| formula | space group | system | functional | computed electronic band gap [eV] |
|---|---|---|---|---|
| tetragonal Y$_2$O$_2$Te (yttrium oxytelluride) | I4/mmm, No. 139 | +0.8% uniaxial strain along [100] | DFT-r2SCAN | 1.4 |